| crystal | symmetry | case | functional | remark | result | measured |
|---|---|---|---|---|---|---|
| bcc Ta(111) surface | - | film 4.8 angstroms in thickness | PBE | - | average nearest-neighbour interatomic distance 2.607 angstrom; extent of the slab's atomic coordinates along the surface normal 3.366 angstrom; shortest interatomic distance 2.548 angstrom | - |
| InBi(100) surface | P4/nmm, #129 | film 12.2 angstroms in thickness | PBEsol | - | electron work function 4.14 eV | - |
| Ti2C | Fd-3m | - | PBE | - | density of electronic states g(E) within roughly 0.4 eV on either side of the Fermi level 0.529 states/eV per atom | - |
| WPt(001) surface | Pmma, #51 | film 15.0 angstroms in thickness | PBE | - | calculated bandgap energy 0.00 eV | - |
| monoclinic ZrO2(010) surface | - | film 7.8 angstroms in thickness | HSE06@PBE | - | IP 4.82 eV | - |
| GaAlAs2 | P3m1, #156 | - | HSE06@PBE | - | calculated Eg^dir 1.425 eV | - |
| 1T-SnSe2 | - | nanosheet, 1 ML | PBEsol+D3(BJ)+SOC | - | electron affinity χ 5.25 eV | SnSe2 (P-3m1): electron affinity 5.18 eV (n-type) |
| Sn2GeSi5 | Pm | neutral Si interstitial, 32-atom cell | PBE | - | calculated highest occupied to lowest unoccupied eigenvalue gap 0.000 eV | - |
| Rh3Al | P63/mmc | - | PBEsol | - | volume 13.5 Å³ per atom | - |
| CdZnAl4O8 | F-43m, #216 | neutral aluminum vacancy, 28-atom supercell, referenced to the pure elements | PBEsol | - | E_f 11.49 eV | - |
| HfO2 | - | neutral hafnium vacancy in a sheet, cell size N_atoms = 36 | PBE | - | electron work function 7.97 eV | - |
| BiIr2NbS8 | Pmn21, #31 | nanosheet, 1 ML | PBE+D3(BJ) | doubtful | electron affinity χ 5.59 eV | - |